La3Cu6Ga5 [Immm] | DFT-r2SCAN | reflectivity at 450 nm: 53 % | reflectivity at 550 nm: 54 % | reflectivity at 633 nm: 55 % | reflectivity at 650 nm: 56 %
Ta3Ru [Pm-3n] | DFT-r2SCAN | reflectivity at 450 nm: 67 % | reflectivity at 550 nm: 64 % | reflectivity at 633 nm: 61 % | reflectivity at 650 nm: 61 %
Ba2AuZn3Al4 [P-4m2] | DFT-r2SCAN | reflectivity at 450 nm: 52 % | reflectivity at 550 nm: 56 % | reflectivity at 633 nm: 55 % | reflectivity at 650 nm: 55 %
TaNb14Rh [P4/mmm] | DFT-r2SCAN | reflectivity at 450 nm: 59 % | reflectivity at 550 nm: 62 % | reflectivity at 633 nm: 64 % | reflectivity at 650 nm: 64 %
HfMo2 [Fd-3m] | DFT-r2SCAN | reflectivity at 450 nm: 63 % | reflectivity at 550 nm: 65 % | reflectivity at 633 nm: 64 % | reflectivity at 650 nm: 64 %
WPd4Ag [Pmmm] | DFT-r2SCAN | reflectivity at 450 nm: 62 % | reflectivity at 550 nm: 62 % | reflectivity at 633 nm: 63 % | reflectivity at 650 nm: 64 %
MgTiRhPt [F-43m] | DFT-r2SCAN | reflectivity at 450 nm: 48 % | reflectivity at 550 nm: 46 % | reflectivity at 633 nm: 46 % | reflectivity at 650 nm: 46 %
Y3Al2Sn4 [C2/m] | DFT-r2SCAN | reflectivity at 450 nm: 55 % | reflectivity at 550 nm: 54 % | reflectivity at 633 nm: 53 % | reflectivity at 650 nm: 53 %
Ba2Pt4Ga3Bi [P-4m2] | DFT-r2SCAN | reflectivity at 450 nm: 46 % | reflectivity at 550 nm: 61 % | reflectivity at 633 nm: 69 % | reflectivity at 650 nm: 69 %
ZrV2Mn3 [P4/mmm] | DFT-r2SCAN | reflectivity at 450 nm: 48 % | reflectivity at 550 nm: 48 % | reflectivity at 633 nm: 50 % | reflectivity at 650 nm: 50 %
Nb2Ru2Zn [Cmcm] | DFT-r2SCAN | reflectivity at 450 nm: 62 % | reflectivity at 550 nm: 58 % | reflectivity at 633 nm: 57 % | reflectivity at 650 nm: 56 %
Zr2MnCoIr2Al2 [P-4m2] | DFT-r2SCAN | reflectivity at 450 nm: 47 % | reflectivity at 550 nm: 43 % | reflectivity at 633 nm: 42 % | reflectivity at 650 nm: 42 %
LaScZn17 [R3m] | DFT-r2SCAN | reflectivity at 450 nm: 68 % | reflectivity at 550 nm: 65 % | reflectivity at 633 nm: 61 % | reflectivity at 650 nm: 61 %
YMnRuC2 [I-4m2] | DFT-r2SCAN | reflectivity at 450 nm: 45 % | reflectivity at 550 nm: 50 % | reflectivity at 633 nm: 51 % | reflectivity at 650 nm: 52 %
La2Zn4InGa3 [P-4m2] | DFT-r2SCAN | reflectivity at 450 nm: 58 % | reflectivity at 550 nm: 56 % | reflectivity at 633 nm: 58 % | reflectivity at 650 nm: 57 %
Hf3CuSi3 [C2/m] | DFT-r2SCAN | reflectivity at 450 nm: 45 % | reflectivity at 550 nm: 49 % | reflectivity at 633 nm: 53 % | reflectivity at 650 nm: 53 %
LaNiZn2 [R3m] | DFT-r2SCAN | reflectivity at 450 nm: 54 % | reflectivity at 550 nm: 51 % | reflectivity at 633 nm: 65 % | reflectivity at 650 nm: 66 %
Sc6Pt5 [Immm] | DFT-r2SCAN | reflectivity at 450 nm: 30 % | reflectivity at 550 nm: 44 % | reflectivity at 633 nm: 59 % | reflectivity at 650 nm: 61 %
LaSc3Ag2 [P4/mmm] | DFT-r2SCAN | reflectivity at 450 nm: 55 % | reflectivity at 550 nm: 56 % | reflectivity at 633 nm: 57 % | reflectivity at 650 nm: 58 %
CaScB12 [P4/mmm] | DFT-r2SCAN | reflectivity at 450 nm: 32 % | reflectivity at 550 nm: 32 % | reflectivity at 633 nm: 30 % | reflectivity at 650 nm: 29 %
Sc4SiN3 [P63/mmc] | DFT-r2SCAN | reflectivity at 450 nm: 37 % | reflectivity at 550 nm: 37 % | reflectivity at 633 nm: 44 % | reflectivity at 650 nm: 44 %
Ca2MgPd4As3 [P-4m2] | DFT-r2SCAN | reflectivity at 450 nm: 36 % | reflectivity at 550 nm: 48 % | reflectivity at 633 nm: 50 % | reflectivity at 650 nm: 51 %
Sn2Bi [Fmmm] | r2SCAN+rVV10 | reflectivity at 450 nm: 85 % | reflectivity at 550 nm: 86 % | reflectivity at 633 nm: 87 % | reflectivity at 650 nm: 87 %
Nb2Fe3Pt [P63/mmc] | DFT-r2SCAN | reflectivity at 450 nm: 56 % | reflectivity at 550 nm: 58 % | reflectivity at 633 nm: 62 % | reflectivity at 650 nm: 63 %
CoRuGa2 [P4/mmm] | DFT-r2SCAN | reflectivity at 450 nm: 47 % | reflectivity at 550 nm: 52 % | reflectivity at 633 nm: 55 % | reflectivity at 650 nm: 55 %
Li23Sr6 [Fm-3m] | DFT-r2SCAN | reflectivity at 450 nm: 82 % | reflectivity at 550 nm: 83 % | reflectivity at 633 nm: 89 % | reflectivity at 650 nm: 90 %
ScHf3Si4 [Pm] | DFT-r2SCAN | reflectivity at 450 nm: 43 % | reflectivity at 550 nm: 48 % | reflectivity at 633 nm: 51 % | reflectivity at 650 nm: 52 %
Sr2MgCu4Si3 [P-4m2] | DFT-r2SCAN | reflectivity at 450 nm: 43 % | reflectivity at 550 nm: 48 % | reflectivity at 633 nm: 57 % | reflectivity at 650 nm: 58 %
Ag4Au [C2/m] | DFT-r2SCAN | reflectivity at 450 nm: 79 % | reflectivity at 550 nm: 94 % | reflectivity at 633 nm: 95 % | reflectivity at 650 nm: 95 %
La3BC2Br2 [Pnma] | DFT-r2SCAN | reflectivity at 450 nm: 20 % | reflectivity at 550 nm: 21 % | reflectivity at 633 nm: 19 % | reflectivity at 650 nm: 22 %
CaCu4Sn2 [I4/mcm] | DFT-r2SCAN | reflectivity at 450 nm: 55 % | reflectivity at 550 nm: 54 % | reflectivity at 633 nm: 51 % | reflectivity at 650 nm: 50 %
LaMg7 [P-6m2] | DFT-r2SCAN | reflectivity at 450 nm: 73 % | reflectivity at 550 nm: 76 % | reflectivity at 633 nm: 77 % | reflectivity at 650 nm: 77 %